r²SCAN shifted to the HSE06 gap predicts that ordered Cd₀.₂Zn₀.₈Se (space group R3m, #160) has a refractive index at 589 nm (across c) of 2.70 and a refractive index at 589 nm (along c) of 2.75.